At the DFT-LDA level, Co2Pd (P-3m1) shows a magnetic moment of 1.21 μB per atom.
According to revPBE, AlBi2FeO6 (P4/mmm) (remark: doubtful) has a magnetic moment of 0.25 μB per atom.